{"compound": "Ba2Sr4N3I3", "space_group": "P-3m1", "method": "r²SCAN+rVV10", "volume [Å³ per atom]": 28}
{"compound": "Cs2PtCl4F2", "space_group": "I4/mmm", "method": "r²SCAN+rVV10", "mean Bader charge (Cs) [e]": 0.89, "mean Bader charge (Pt) [e]": 1.38, "mean Bader charge (Cl) [e]": -0.47, "mean Bader charge (F) [e]": -0.64}
{"compound": "Fr2MnPo2", "space_group": "Ibam", "method": "r²SCAN+rVV10 shifted to the HSE06 gap", "calculated onset above band gap [eV]": 0.24, "onset of direct absorption at 10 per μm [eV]": 2.92, "direct absorption at 589 nm [per μm]": 0.00, "efficiency of an ideal solar cell 0.5 μm thick by direct absorption [%]": 15.6}
{"compound": "Rh4Si3As", "space_group": "Pm", "method": "DFT (r2SCAN)", "electrons per atom (filled shells, As 4p)": 3.3, "band centre from the Fermi level (filled shells, As 4p) [eV]": -4.75}
{"compound": "C10H12O14Y2", "space_group": "P-1", "method": "r²SCAN+rVV10", "formation energy [eV per atom]": -1.3}
{"compound": "Ti5GaSi2", "space_group": "I4/mcm", "method": "DFT (r2SCAN)", "elastic constant (C11) [GPa]": 287, "elastic constant (C12) [GPa]": 57.4, "elastic constant (C13) [GPa]": 83.5, "elastic constant (C33) [GPa]": 172, "elastic constant (C44) [GPa]": 80.1, "elastic constant (C66) [GPa]": 94.8}
{"compound": "PbSnO3", "space_group": "Fd-3m", "method": "DFT (r2SCAN)", "permittivity at 633 nm (ε1)": 4.5, "permittivity at 633 nm (ε2)": 1.7}
{"compound": "Ba5Rh3N3", "space_group": "P-62m", "method": "DFT (r2SCAN)", "formation energy [eV per atom]": -0.6}
{"compound": "Zr5ZnAl4", "space_group": "P4/mmm", "method": "DFT (r2SCAN)", "formation energy [eV per atom]": -0.4}
{"compound": "Fe3Ir2Pt", "space_group": "P4/mmm", "method": "DFT (r2SCAN)", "resistivity times mean free path along worst axis [×10⁻¹⁶ Ω m²]": 19.1}
{"compound": "C18H7F5", "space_group": "C2/c", "method": "r²SCAN+SOC", "valence spin splitting [meV]": 0.00, "valence spin splitting coefficient α [eV Å]": 0.00, "conduction spin splitting [meV]": 0.00, "conduction spin splitting coefficient α [eV Å]": 0.00}
{"compound": "MnGeBr4", "space_group": "C2/m", "method": "r²SCAN+U+rVV10", "electrons per atom (filled shells, Mn 3d)": 5.2, "band centre from the valence band top (filled shells, Mn 3d) [eV]": -3.70, "electrons per atom (filled shells, Ge 4s)": 2.0, "band centre from the valence band top (filled shells, Ge 4s) [eV]": -6.18, "electrons per atom (filled shells, Ge 4p)": 1.6, "electrons per atom (filled shells, Br 4p)": 5.4}
{"compound": "Mg2VO3(PO4)", "space_group": "Cm", "method": "DFT (r2SCAN)", "distance to the next valence band [eV]": 0.00}
{"compound": "La4RuSe3", "space_group": "P2/c", "method": "r²SCAN+rVV10", "states at the Fermi level per eV per atom of its element (La 5d)": 0.80, "states at the Fermi level per eV per atom of its element (La 4f)": 0.077, "states at the Fermi level per eV per atom of its element (Ru 4d)": 0.20, "states at the Fermi level per eV per atom of its element (Se 4p)": 0.072}
{"compound": "Ag2AuSn4", "space_group": "C2/m", "method": "DFT (r2SCAN)", "width of hyperbolic range [eV]": 0.00, "mean interband ε2 from 800 to 2500 nm": 63}
{"compound": "CrCo5", "space_group": "C2/m", "method": "DFT (r2SCAN)", "nearest neighbours (Co–Co) [Å]": 2.45, "nearest neighbours (Cr–Co) [Å]": 2.51}